Mg3Y3PtSi2 (P31m); r²SCAN+D3(BJ)-ATM+SOC; density of states N(E) averaged over approximately E$_F$ ± 0.4 eV 0.334 states/eV per atom
tetragonal Rh$_2$CoAl$_3$ (P4/mmm), neutral Al-site vacancy (14-fold site), 24-atom cell; DFT (PBEsol); density of states N(E) averaged over approximately E$_F$ ± 0.4 eV 0.309 states/eV per atom; M$_{tot}$ per cell 0.003 Bohr magnetons; largest local magnetic moment (spin contribution) 0.000 Bohr magnetons
tetragonal FeCo$_5$Ni$_2$(100) (I4/mmm), 5.2 Å film; r²SCAN+rVV10; density of states N(E) averaged over approximately E$_F$ ± 0.2 eV 0.791 states/eV per atom; spin polarization near the Fermi level -64.08 %; largest local magnetic moment (spin contribution) 3.195 Bohr magnetons
orthorhombic TaWSe$_3$Te (Imm2); HSE03; density of states N(E) averaged over approximately E$_F$ ± 0.4 eV 0.381 states/eV per atom
Sb$_3$AsS$_6$, neutral S-site vacancy (site 5 of 6) in a sheet, 40-atom cell; r2SCAN meta-GGA (remark: doubtful); ionisation energy 5.38 eV
hexagonal Sc$_4$CuC$_2$Sb (P-6m2); r2SCAN meta-GGA; lattice constant a 3.401 Å; c-axis lattice parameter 13.49 Å
hexagonal LaAg$_2$Sn(10-10) (P6$_3$/mmc), 12.4 Å film; HSE12; work function 3.11 eV
triclinic Na$_2$Ge$_3$P$_3$ (P-1), Mg incorporated on the Na sublattice (12-fold site), 1 in 8; SCAN; calculated largest energy gap near the Fermi level 0.965 eV; calculated electronic gap between occupied and empty levels 0.000 eV
tetragonal Ta$_2$MnCuPt$_{12}$ (I4/mmm); DFT (PBEsol); volume 14.9 Å³ per atom
tetragonal WAs(110) (I4$_1$md), 7.1 Å film; r2SCAN meta-GGA; average distance from each atom to its closest neighbor 2.499 Å; slab thickness between the outermost nuclei 6.210 Å; smallest interatomic separation 2.428 Å
orthorhombic Ti$_5$C$_4$O(001) (Immm), 22.8 Å film; HSEsol (remark: doubtful); work function 3.54 eV
L12 PdCu$_3$, Ta incorporated on the Pd sublattice, 1 in 8; r2SCAN meta-GGA; substitution energy E$_{sub}$ 1.42 eV